## gaseous TaF4(NiPr2), name: (diisopropylamido)tetrafluorotantalum
ωB97M-V//ωB97X-D3(BJ) results
Ta 5d share of the extra electron's orbital in the relaxed anion: 74 %
F 2p share of the extra electron's orbital in the relaxed anion: 13 %
share of the extra electron's orbital in the relaxed anion that lies outside the free atoms' occupied shells: 7 %
root-mean-square radius of the extra electron's orbital in the relaxed anion: 1.5 Å